First-principles data

formula; space group; method; D(E) averaged from about 0.2 eV below to about 0.2 eV above E_F [states/eV per atom]
LaNiCuSi2; No. 129; MS-PBEl; 0.375